When NiCo2Ta (I-4m2, #119) is calculated with LDA (remark: doubtful: it includes the strain energy of another functional's geometry), the E_f is -0.27 eV per atom.

When AlAuTa2(100) surface (I4/mmm, #139) (3.9 Å film) is calculated with r2SCAN, the electronic DOS in a window of about ±0.2 eV centered on the Fermi energy is 0.953 states/eV per atom.

We ran PBEsol on CuCa2Ge2 (C2/m, #12) and found that its bulk elastic modulus is 62 GPa.

When Zn3HgSe2Te2 (Amm2) is calculated with HSE06, the E_f is -0.60 eV per atom.

We ran MACE-MPA-0 (machine-learned potential) on NiTiHfSi2 (Pmc21, #26) and found that its E_f is -0.75 eV per atom.

When Ti2As(001) surface (Pnma, #62) (16.3 Å film) is calculated with r2SCAN+SOC, the workfunction is 4.05 eV.

When NiMoB2(110) surface (P21/m, #11) (11.6 Å film) is calculated with r2SCAN, the electronic DOS in a window of about ±0.2 eV centered on the Fermi energy is 0.412 states/eV per atom.

When the (100) surface of LaVO4 (P4/nbm) (8.6 Å film) is calculated with MS-B86bl, the ionization potential is 6.88 eV.